DFT results

Br₂Cl₄Rb₂Sn in I4/mmm, #139
functional: RS-DDH
theoretical energy band gap: 4.6 eV

CaMgSe₂ in Cmcm, #63, using the CaMgS₂ cell parameters
functional: DD-RSH-CAM
theoretical energy band gap: 3.7 eV

Se₃Y₂ in C2/m, #12
functional: WC
theoretical energy band gap: 1.2 eV

ReTe2 in P63/mmc
functional: optB88-vdW
theoretical energy band gap: 0.0 eV